Simulation summary

According to PET-OMATPES, in a cluster expansion (on structures that the potential relaxed and DFT didn't), NiRuBe2 (Fm-3m, #225) (pair: Ni Ru) has a disordering temperature by a cluster expansion of 372 K, a temperature of full disorder by a cluster expansion of 411 K, a share of antisites at 1000 K by a cluster expansion of 50 % and an ordering energy by a cluster expansion of 18 meV per atom.